{"compound": "Ho/BP(001) metal-semiconductor junction", "method": "r²SCAN with HSE06 band edges", "remark": "this method failed a lab check: a barrier's change between two contacts on one III–V crystal; this method failed a lab check: a barrier's change between two nitrides or other such compounds on Si or Ge; 4f levels left out", "barrier height Φ_Bn [eV]": 0.73, "barrier height Φ_Bp [eV]": 1.21}
{"compound": "YSi₂(101̄1) [P6/mmm] on a SnNb₂O₆(100) [C2/c] substrate", "method": "r²SCAN+rVV10 with HSE06 band edges", "remark": "this method failed a lab check: a barrier's change between two metals on one substrate", "barrier height Φ_Bn [eV]": 0.92, "barrier height Φ_Bp [eV]": 1.56}
{"compound": "Ge covered by a-Hf₀.₈Zr₀.₂O₁.₂₂N₀.₅₂", "method": "r²SCAN with hybrid band edges", "remark": "a learned potential made the glass; this method failed its lab check", "conduction band discontinuity (Hf₀.₈Zr₀.₂O₁.₂₂N₀.₅₂ relative to Ge) [eV]": 1.914, "valence band discontinuity (barrier for holes) [eV]": 1.787}
{"compound": "TiN(001)/BeO(112̄0) stack", "method": "r²SCAN+rVV10 with HSE06 band edges", "barrier height Φ_Bn [eV]": 3.76}
{"compound": "YNi on InAlP2(001)", "method": "r²SCAN with HSE06 band edges", "remark": "this method failed its lab check", "barrier height Φ_Bn [eV]": 0.94, "barrier height Φ_Bp [eV]": 1.30}
{"compound": "HfSi₂(010) [Cmcm] on a BaSrTi₂O₆(110) [I4mm] [perovskite (100)] substrate", "method": "r²SCAN+rVV10 with HSE06 band edges", "remark": "this method failed a lab check: a barrier's change between two metals on one substrate", "barrier height Φ_Bn [eV]": 0.21, "barrier height Φ_Bp [eV]": 3.10}
{"compound": "Pd₃B/InP(110) metal-semiconductor junction", "method": "r²SCAN with HSE06 band edges", "remark": "this method failed its lab check", "barrier height Φ_Bn [eV]": 0.26, "barrier height Φ_Bp [eV]": 1.07}
{"compound": "amorphous Al0.8Ta0.2O1.7 on Ga2AsP", "method": "r²SCAN with hybrid band edges", "remark": "a learned potential made the glass; this method failed its lab check", "conduction band discontinuity (Al₀.₈Ta₀.₂O₁.₇ relative to Ga₂AsP) [eV]": 1.848, "valence band discontinuity (barrier for holes) [eV]": 3.433}
{"compound": "WB/AlGaAs₂(110) metal-semiconductor junction", "method": "r²SCAN with HSE06 band edges", "remark": "this method failed its lab check", "barrier height Φ_Bn [eV]": 0.58, "barrier height Φ_Bp [eV]": 1.16}
{"compound": "CuPd(110)/baddeleyite-structured HfO₂(001) stack", "method": "r²SCAN+rVV10 with HSE06 band edges", "barrier height Φ_Bn [eV]": 1.95}
{"compound": "Ni₃P(110) [I4̄] on a KH(100) [Fm3̄m] substrate", "method": "r²SCAN+rVV10 with HSE06 band edges", "remark": "this method failed a lab check: a barrier's change between two metals on one substrate", "barrier height Φ_Bn [eV]": 0.95, "barrier height Φ_Bp [eV]": 3.56}
{"compound": "LaMg₃(110) [Fm3̄m] on a B₆P(101̄1) [R3̄m] substrate", "method": "r²SCAN+rVV10 with HSE06 band edges", "remark": "this method failed a lab check: a barrier's change between two metals on one substrate", "barrier height Φ_Bn [eV]": 1.24, "barrier height Φ_Bp [eV]": 1.97}
{"compound": "Nb₆C₅/AlGaN₂(0001) metal-semiconductor junction", "method": "r²SCAN with HSE06 band edges", "remark": "this method failed its lab check", "barrier height Φ_Bn [eV]": 2.10, "barrier height Φ_Bp [eV]": 2.08}
{"compound": "Ni₃Si/Si(001) metal-semiconductor junction, with Er segregation", "method": "r²SCAN with HSE06 band edges", "remark": "this method failed its lab check; 4f levels left out", "barrier height Φ_Bn [eV]": 0.25, "barrier height Φ_Bp [eV]": 0.87}
{"compound": "Ta/CdTe(001) metal-semiconductor junction", "method": "r²SCAN with HSE06 band edges", "remark": "this method failed a lab check: a barrier's change between two contacts on one III–V crystal; this method failed a lab check: a barrier's change between two nitrides or other such compounds on Si or Ge", "barrier height Φ_Bn [eV]": 0.58, "barrier height Φ_Bp [eV]": 0.66}
{"compound": "Ir(001)/BaWO₄(101) stack", "method": "r²SCAN+rVV10 with HSE06 band edges", "barrier height Φ_Bn [eV]": 2.88}